Calculated properties

At the r2SCAN level, monoclinic Al9Cu5S20Ti [C2/m] shows a ρ of 3.41 g/cm^3, an energy relative to competing phases of 39 meV/atom, a cohesive energy (E_coh) of 4.31 eV per atom and a total density of states (TDOS) at E_F of 0.49 per eV per atom.

At the r2SCAN level, monoclinic O29Sc6Si10 [C2] shows a ρ of 3.26 g/cm^3, an energy relative to competing phases of 27 meV/atom and a cohesive energy (E_coh) of 6.71 eV per atom.

According to r2SCAN, cubic Co4Sc3Ti [Im-3m] has a ρ of 5.83 g/cm^3, an energy relative to competing phases of 19 meV/atom, a cohesive energy (E_coh) of 4.78 eV per atom and a total density of states (TDOS) at E_F of 0.36 per eV per atom.

At the r2SCAN level, hexagonal InTe (indium monotelluride) [P63/mmc] shows a ρ of 5.36 g/cm^3 and an energy relative to competing phases of -54 meV/atom. In experiments on InTe (tetragonal, I4/mcm), the density is 6.29 g/cm³.

According to r2SCAN, tetragonal AlAs2CsZn [I-4m2] has a ρ of 4.75 g/cm^3, an energy relative to competing phases of -51 meV/atom and a cohesive energy (E_coh) of 2.94 eV per atom.

At the r2SCAN level, tetragonal Cu3GePt4 [I4/mmm] shows a ρ of 15.77 g/cm^3, an energy relative to competing phases of 6 meV/atom, a cohesive energy (E_coh) of 5.06 eV per atom and a total density of states (TDOS) at E_F of 0.34 per eV per atom.

According to r2SCAN+rVV10, trigonal Cs2ORb [P-3m1] has a ρ of 3.19 g/cm^3, an energy relative to competing phases of 103 meV/atom, a cohesive energy (E_coh) of 2.10 eV per atom and a total density of states (TDOS) at E_F of 0.20 per eV per atom.

According to r2SCAN, tetragonal Ac4AsS3 [I4/mmm] has a ρ of 7.55 g/cm^3, an energy relative to competing phases of -4 meV/atom, a cohesive energy (E_coh) of 5.41 eV per atom and a total density of states (TDOS) at E_F of 0.42 per eV per atom.

According to PBEsol, rhombohedral N13Si4Ti7 [R-3m] has a ρ of 4.39 g/cm^3, an energy relative to competing phases of 57 meV/atom and a total density of states (TDOS) at E_F of 0.24 per eV per atom.

According to r2SCAN, triclinic As6KNaSi3Sn [P-1] has a ρ of 3.84 g/cm^3 and an energy relative to competing phases of 11 meV/atom.

At the r2SCAN+rVV10 level, monoclinic FePS3 (iron phosphorus trisulfide) [C2/m] shows a ρ of 3.14 g/cm^3, an energy relative to competing phases of 13 meV/atom and a cohesive energy (E_coh) of 3.94 eV per atom. Measurements on it find a density of 3.1 g/cm³ (X-ray density, X-ray diffraction).

According to r2SCAN, tetragonal Cu2GeMgTe4 [I-42m] has a ρ of 5.36 g/cm^3, an energy relative to competing phases of 28 meV/atom and a cohesive energy (E_coh) of 3.14 eV per atom.